Computed values

[DFT-PBEsol] tetragonal CdSiN2 [I-42d], biaxially strained by +2.4% in the (001) plane, cell otherwise fixed: static relative permittivity = 12.7
[DFT-r2SCAN] SrHOI [P63mc], -3% biaxial strain in the (0001) plane, other dimensions held (remark: without LO-TO splitting): highest Γ-point phonon frequency = 3716 cm-1
[HISS] AlZrSiN [P63mc]: calculated band gap = 0.00 eV
[DFT-HSE06] NiSnF6 [R-3], at 5 GPa: magnetization M = 0.25 Bohr magnetons per atom
[HSE03] tetragonal Nb5VAl2 [I4/mmm]: isotropic aggregate VP = 5.691 km/s, transverse sound velocity vt of the polycrystalline aggregate = 2.606 km/s, Debye temperature derived from elastic moduli = 341.7 K
[DFT (LDA)] tetragonal CrCo4 [I4/m] (remark: doubtful): electronic DOS in a window of about ±0.4 eV centered on the Fermi energy = 1.553 states/eV per atom, spin polarization P close to the Fermi level = -25.53 %, largest local magnetic moment (spin contribution) = 1.110 μB
[DFT-PBEsol] tetragonal Ga4PAs2Sb [P-4m2]: elastic stiffness coefficient c13 = 48.16 GPa, elastic stiffness coefficient c33 = 104.7 GPa, elastic stiffness coefficient c44 = 50.57 GPa, Poisson's ratio (Hill) = 0.247, Vickers hardness HV from an empirical formula = 6.200 GPa, isotropic aggregate VP = 4.866 km/s
[DFT-PBEsol] TaMoPt2 [Pmmm]: Poisson's ratio (Hill) = 0.285, isotropic aggregate VP = 5.157 km/s, transverse sound velocity vt of the polycrystalline aggregate = 2.829 km/s, Debye temperature derived from elastic moduli = 377.5 K
[AM05] RuGa2 [Fddd], at 9 GPa (remark: doubtful: the gap is so narrow that the bands may be crossed or inverted): calculated lowest direct bandgap = 1.031 eV
[WC] rhombohedral RbK4AuAs2 [R-3m], using the RbK4AuSb2 cell parameters: calculated lowest direct bandgap = 0.391 eV
[SevenNet-0 (machine-learned potential)] orthorhombic TiWCN [Amm2] (remark: without LO-TO splitting): highest Γ-point phonon frequency = 615 cm-1
[r²SCAN+D3(BJ)] trigonal BiSbSSe2 [P3m1]: CBM effective mass = 0.16 m_0
[DFT-r2SCAN] tetragonal BaSr2SnO [P4/mmm]: crystal density = 5.089 g/cm^3, average nearest-neighbor distance ⟨dNN⟩ = 2.840 Å, lattice constant a = 5.221 Å, c-axis length = 5.354 Å, average distance from Ba to its 2 nearest neighbors = 2.677 Å, average distance from Sr to its 2 nearest neighbors = 2.610 Å
[GW (G₀W₀@r²SCAN)] ZnS [P3m1]: calculated band gap = 3.66 eV; vs measured: ZnS (sphalerite, F-43m): band gap 3.6 eV
[r²SCAN+D3(BJ)] Rh4Cu [I4/m]: atomic volume = 13.2 Å^3/atom
[DFT (LDA)] rhombohedral NiCoO2 [R-3m]: softest optical mode frequency at q = 0 (negative if unstable) = 195.8 cm-1